Simulation summary

| formula | space group | method | ΔE<sub>f</sub> [eV/atom] | observed |
|---|---|---|---|---|
| BaCa<sub>2</sub>MgO<sub>8</sub>Si<sub>2</sub> | P-3 | DFT-HSE06 | -3.10 | - |
| Y2GaS | Cmcm | r2SCAN+rVV10 | -1.56 | - |
| Cu<sub>4</sub>S<sub>3</sub>Te | Pmn2<sub>1</sub> | r2SCAN+rVV10 | -0.20 | - |
| Ti4GaN2 | Cmcm | DFT-r2SCAN | -1.38 | - |
| As<sub>2</sub>Cu<sub>4</sub>K | R-3m | DFT-r2SCAN | -0.23 | - |
| O<sub>32</sub>TiZr<sub>15</sub> | P1 | DFT-r2SCAN | -3.71 | - |
| P<sub>4</sub>Sc<sub>5</sub>Se | I4/m | DFT-r2SCAN | -1.78 | - |
| LaNi<sub>10</sub>Y | Pmmm | DFT-r2SCAN | -0.26 | - |
| γ-GeTe | Pnma | r2SCAN+rVV10 | -0.03 | GeTe (R3m): formation enthalpy = -7.8 kcal/mol (298 K) |
| Mn2FeAl3 | C2/m | DFT-r2SCAN | -0.29 | - |
| Al<sub>6</sub>NbTa | P4/mmm | DFT-r2SCAN | -0.43 | - |
| Al<sub>2</sub>Mn<sub>3</sub>Th | Cmmm | DFT-r2SCAN | -0.29 | - |
| SrInBi2 | P4/nmm | r2SCAN+rVV10 | -0.48 | - |
| InPtSr | Pnma | DFT-r2SCAN | -0.88 | - |
| Cd<sub>7</sub>Hg<sub>16</sub>Mg<sub>8</sub>S<sub>32</sub>Sn | I-42m | HSEsol | -0.69 | - |
| CaPdCu | Pnma | DFT-r2SCAN | -0.42 | - |
| AlAsMg<sub>2</sub>N<sub>4</sub> | Pmn2<sub>1</sub> | DFT-HSE06 | -0.77 | - |
| double perovskite CuO<sub>6</sub>Sr<sub>2</sub>Te | - | r2SCAN+U+rVV10 | -2.14 | - |
| BiHoO<sub>6</sub>Sr<sub>2</sub> | P2<sub>1</sub>/c | DFT-PBEsol | -2.53 | - |
| Bi<sub>24</sub>Ga<sub>7</sub>O<sub>48</sub>Sc | Cm | r2SCANh | -1.45 | - |
| La<sub>5</sub>SSb<sub>4</sub> | I4/m | r2SCAN+rVV10 | -1.69 | - |
| AlO<sub>6</sub>Ta<sub>2</sub> | P4<sub>2</sub>/mnm | r2SCAN+rVV10 | -3.12 | - |
| CGeSc<sub>3</sub> | Pm-3m | DFT-r2SCAN | -0.85 | - |
| CTa<sub>2</sub>Te<sub>2</sub> | P-3m1 | vdW-DF-cx | -0.53 | - |